1. Zn2BiVO6 (P-1), Ge substituting for Bi, 1 in 4: HSE06 lattice constant a 5.780 Å, lattice constant b 6.848 Å, lattice constant c 6.924 Å, mean distance from the doped site to its 3 nearest neighbours 1.808 Å, change in volume per atom -0.597 %
2. LiCu3MnSe4 (P-43m): LDA density of states within about 0.4 eV of the Fermi level 0.474 states/eV per atom, spin polarisation near the Fermi level 74.83 %, largest spin moment on one atom 3.186 μB
3. Bi2Se2Te, S substituting for Se (3-fold site) in a sheet, 12.5% S: BLYP (remark: doubtful) electron affinity 4.07 eV
4. NaYTl2Cl6 (R-3), (11-20)-oriented surface, 3.8 Å thin film: HSE06 ionization potential 7.01 eV
5. Sn2Ge6S4Te3Se (Cm): PBEsol energy of mixing from SnGe3S2Se2 and SnGe3S2Te2 in the R3m structure 2.936 meV/atom
6. ZrMoSe4, Bi substitutional on Se (next to 2 Mo and 1 Zr) in a sheet, 1 out of 24: PBEsol (remark: doubtful: a missing or small moment may come from starting with too little spin, or none) work function 5.56 eV
7. Ti6In2Se (Fm-3m): MACE-MPA-0+D3(BJ) (machine-learned potential) energy of formation -0.29 eV per atom
8. L12 VPd3, (111)-oriented surface, 4.4 Å thin film: LDA density of states within about 0.2 eV of the Fermi level 1.270 states/eV per atom, spin polarisation near the Fermi level 38.29 %, largest spin moment on one atom 1.443 μB
9. In5GaP4Sb2 (C222), neutral In on the P site, pure-element reservoirs, 24-atom supercell: PBEsol (remark: doubtful: it relaxed to a cell whose proportions differ from the given one's by over 8%) defect formation energy 1.83 eV
10. MgHfRhGa (F-43m): r2SCAN (remark: doubtful: the k-mesh, or the interpolation on it, may be too coarse) reflectance at 589 nm 37.60 %, refractive index at 589 nm 2.756, extinction coefficient at 589 nm 1.887
11. Tl2ReCl6 (Fm-3m): PBEsol+SOC (remark: not the ground state) largest spin moment on one atom 2.171 μB, largest orbital moment on one atom, in size 0.066 μB
12. HfPd2Au (P4/mmm), neutral Hf on the Au site, pure-element reservoirs, 32-atom supercell: MACE-MPA-0 (machine-learned potential) defect formation energy 0.22 eV
13. Cs2Ni3Te4 (Fmmm): r2SCAN volume 32.1 Å³ per atom
14. Zr6PtPd (I4/mmm): HSE06 density of states within about 0.2 eV of the Fermi level 0.631 states/eV per atom
15. Co2Ni2GeSi3 (Fmm2), (110)-oriented surface, 11.0 Å thin film: HISS (remark: doubtful) work function 4.71 eV
16. Hf3Au5 (P4/mmm), neutral Au-on-Hf antisite (10-fold site), 32-atom cell: r2SCAN density of states within about 0.4 eV of the Fermi level 0.446 states/eV per atom